Computed values

We ran DFT (PBEsol) on Al$_4$Sb$_3$Se (No. 65) and found that its electronic DOS in a window of about ±0.2 eV centered on the Fermi energy is 0.403 states/eV per atom.

We ran DFT (LDA) on ordered Mg$_{0.5}$Zn$_{0.5}$O (No. 122) (+1.5% biaxial strain in the (001) plane) and found that its CBM effective mass is 0.27 m₀.

We ran DFT (PBEsol) on chalcopyrite GaAgTe$_2$ (+1% uniaxial strain along [110], other dimensions held) and found that its strain-induced change in total energy is 0.661 meV atom⁻¹ and its σ (uniaxial, tension positive) is 0.773 GPa.

When Ni$_2$Lu (No. 227) (on the lattice of ScNi2) is calculated with DFT (r2SCAN), the electronic DOS in a window of about ±0.2 eV centered on the Fermi energy is 0.511 states/eV per atom and the largest local magnetic moment (spin contribution) is 0.000 μB.

When MnZn$_6$O$_8$ (No. 225) is calculated with hybrid DFT (HSE06) (remark: doubtful: it includes the strain energy of another functional's geometry), the heat of formation is -1.5 eV per atom.

When PdCoMn$_2$ (No. 123) is calculated with RPA@PBEsol (remark: doubtful: it includes the strain energy of another functional's geometry), the heat of formation is -0.2 eV per atom.

When CaH2 (Fm-3m) is calculated with HSE06+BSE, the n at 589 nm including e–h interaction is 2.308.

We ran WC on L21 InCo$_2$Fe and found that its electronic DOS in a window of about ±0.2 eV centered on the Fermi energy is 0.388 states/eV per atom, its mean Fermi speed is 5.115 10⁵ m/s, its spin polarisation near the Fermi level is 9.84 % and its largest local magnetic moment (spin contribution) is 2.877 μB.

We ran hybrid DFT (HSE06) on Al$_4$PbBaS$_8$ (No. 89) (-1.5% biaxial strain in the (100) plane) and found that its calculated E$_g$ is 4.0 eV.

When Pt$_2$SnZrSe$_8$ (No. 1) (-1% biaxial strain in the (001) plane) is calculated with hybrid DFT (HSE06), the calculated smallest valence-to-conduction band gap at the same k-point is 1.436 eV.

When Cu$_2$BaO$_4$ (No. 88) is calculated with MACE-MPA-0 (machine-learned potential), the heat of formation is -1.4 eV per atom.

We ran rVV10 on ordered TiReS$_{1.5}$Te$_{2.5}$ (No. 156) and found that its heat of formation is -0.3 eV per atom.